DFT results

Formula & Space group & Theory & Result \\
\hline
intermetallic Ti₃NbZn & C2/m, monoclinic & DFT (r2SCAN) & shortest Zn–Zn distance 2.55 angstrom; shortest Ti–Zn bond length 2.68 angstrom; shortest Nb–Nb distance 2.72 angstrom \\
Yb4MgPd & F-43m & DFT (r2SCAN) & shortest Yb–Pd bond length 2.88 angstrom; shortest Mg–Mg distance 3.13 angstrom; shortest Yb–Mg bond length 3.40 angstrom \\
Fr2NpI6 & Fm-3m & r²SCAN+rVV10 & shortest Np–I bond length 2.99 angstrom; shortest Fr–I bond length 4.19 angstrom \\
C₆H₂₈As₄N₂O₂₀Zn₄ & P1̄, triclinic & r²SCAN+rVV10 & shortest H–O bond length 0.99 angstrom; shortest N–H bond length 1.06 angstrom; shortest H–C bond length 1.09 angstrom; shortest As–O bond length 1.67 angstrom; shortest Zn–O bond length 2.03 angstrom \\
strontium gallium antimonide (SrGa₂Sb₂) & R3̄m, rhombohedral & r²SCAN+rVV10 & shortest Ga–Ga distance 2.43 angstrom; shortest Ga–Sb bond length 2.71 angstrom; shortest Sr–Sb bond length 3.34 angstrom \\
Cu₃Bi₂Ca₂Sr₂O₁₀ & I4/mmm, tetragonal & r²SCAN+U & shortest Cu–O bond length 1.88 angstrom; shortest Bi–O bond length 2.01 angstrom; shortest Ca–O bond length 2.45 angstrom; shortest Sr–O bond length 2.58 angstrom \\
SnNTe & P2₁/c, monoclinic & r²SCAN+rVV10 & shortest N–N distance 1.10 angstrom; shortest Sn–Te bond length 2.90 angstrom \\
calcium magnesium beryllium hydride (CaMgBe₂H₈) & P3̄, trigonal & DFT (r2SCAN) & shortest Be–H bond length 1.41 angstrom; shortest Mg–H bond length 1.90 angstrom; shortest Ca–H bond length 2.46 angstrom \\
lanthanum manganese antimonide (LaMnSb₃) & Pbcm, orthorhombic & r²SCAN+rVV10 & shortest Mn–Sb bond length 2.72 angstrom; shortest Sb–Sb distance 3.10 angstrom; shortest La–Sb bond length 3.32 angstrom \\
intermetallic La₃Fe₂ & C2/m, monoclinic & DFT (r2SCAN) & shortest Fe–Fe distance 2.39 angstrom; shortest La–Fe bond length 2.98 angstrom \\
lithium manganese oxide (Li₂Mn₃O₇) & P1̄, triclinic & r²SCAN+U & shortest Mn–O bond length 1.82 angstrom; shortest Li–O bond length 1.93 angstrom \\
yttrium zinc titanium oxide (Y₂ZnTiO₆) & P2₁/c, monoclinic & DFT (r2SCAN) & shortest Ti–O bond length 1.95 angstrom; shortest Zn–O bond length 2.09 angstrom; shortest Y–O bond length 2.23 angstrom \\